Calculated properties

Formula & Symmetry & System & Theory & Remark & Result \\
\hline
SmBiV2W2O12 & P21 & temperature: 300 & Boltzmann equation in r2SCAN+U & without scattering by spins & κ_l,avg at T = 300 K from r²SCAN+U 2.58 W/(m K); κ_lat along the lowest-conductivity axis (T = 300 K, BTE, r²SCAN+U) 1.99 W/(m K); lattice thermal conductivity anisotropy κ_max/κ_min at 300 K (r2SCAN+U, BTE) 1.69 \\
La4CON2 & R-3m, no. 166 & - & r²SCAN & - & enthalpy of formation -1.56 eV/atom \\
LaTcO5 & I41/amd & - & r²SCAN & - & magnetic moment per atom 0.00 μB/atom \\
Li2TaNbO6 & R3, no. 146 & - & HSE06 & - & magnetic moment per atom 0.00 μB/atom \\